A neutral O vacancy (VO) in trigonal SrRuAlO6 (space group P312, No. 149) (27-atom supercell, referenced to the pure elements) was studied in r²SCAN, where its defect formation enthalpy ΔH_f equals 0.26 eV.